{"compound": "Mo replacing Si at the coincidence heterointerface of the tetragonal polymorph of WSi2, (110) face, and the Ti-terminated (111) face of TiN", "system": "most stable site, one solute atom per 0.71 nm², matched at 4:9 surface cells, rotated by 0.2°, TiN strained by 1.2% and 0.4%", "method": "r2SCAN", "remark": "an idealized interface, with no sites tried inside the TiN", "r_min(Mo–Si) measured from the solute [Å]": 2.60, "r_min(Mo–W) measured from the solute [Å]": 2.61, "r_min(Mo–Ti) measured from the solute [Å]": 2.65, "r_min(Mo–N) measured from the solute [Å]": 3.36, "Bader charge of solute Mo [e]": -0.11, "Hirshfeld spin moment of the Mo solute [μB]": 0.00}